DFT results

Crystal	Case	Functional	Remark	A_iso(⁶⁹Ga) [MHz]	⁶⁹Ga anisotropic hyperfine parameter b (A∥ = a + 2b) [MHz]
wurtzite GaN	germanium–lithium complex (Ge_Ga–Li_Ga), charge +1, spin 1, about C1 symmetry, nucleus: Ga with 4 N at 1.92 to 1.95 Å, 3.88 Å from the atom with the most spin	r²SCAN on HSE06 geometries	the isotropic part lacks core polarization; in a test radical the isotropic part was over 25% off the all-electron value	-51.8	0.99